Calculated properties

[HSE] 4H-carborundum (#186), manganese substituting for silicon, lattice site of multiplicity 2 and Wyckoff letter a, bonded to 4 C, bond lengths averaging 1.88 Å (remark: this method missed its lab check on levels): zero-phonon line for electron capture in charge state 0 = 1.64 eV, relaxation energy E_rel (electron capture, initial charge 0) = 0.38 eV, average phonon energy ⟨ħω⟩ for electron trapping at a defect of charge 0 = 87 meV, S (Huang–Rhys, lower bound) for e⁻ capture at q = 0 = 4.4, classical electron capture barrier for charge state 0 = 1.03 eV, vertical emission energy for radiative electron capture by the 0 state = 1.26 eV
[r2SCAN+rVV10] wurtzite GaN doped with 8.33% Gd on the cation sites, σ = 0, single SQS configuration, Ga44Gd4N48: mean Bader charge on Ga atoms = 1.65 e, mean Bader charge on Gd atoms = 1.91 e, mean Bader charge on N atoms = -1.67 e
[r2SCAN+rVV10] a-SiO2 (4.1 OH/nm²), reaction O-H* + SiH2I2 → O-SiHI2* + H2 (first ligand exchange), simulation box cross-sectional area: 1.45 nm2 (remark: one patch of a glass that a learned potential made): change in zero-point energy from the adsorbed initial state to the transition state = -0.11 eV, ΔZPE‡ relative to the separated reactants = -0.10 eV, ZPE(adsorbed pre-reaction complex) − ZPE(separated reactants) = 0.01 eV, zero-point vibrational energy (ZPVE) correction to the energy of reaction, from separated reactants to separated products = -0.22 eV
[DFT-LDA] perovskite polymorph of CaTiO3, (001) film clamped to the lattice of SrVO3, space group P21/m, pseudocubic axes a ≤ b, single domain at 0 K and fixed strain (remark: the same calculation in r2SCAN+rVV10 missed its lab check; functionals disagree over twofold along one direction; r2SCAN+rVV10 overestimates undoped CaTiO3's permittivity): smallest principal static dielectric constant εs,min = 169, second-largest eigenvalue of the total (electronic + ionic) dielectric tensor = 241, highest principal value of the static permittivity tensor = 257